Calculated properties

formula; space group; case; method; minimum optical phonon frequency ω_min at the Γ point (imaginary modes negative) [cm⁻¹]
MoCu3; Fm-3m; -; EAM (force field); 174.8
CuLa3Ge3; Imm2, no. 44; -2% biaxial strain in the (001) plane; r²SCAN; 56.19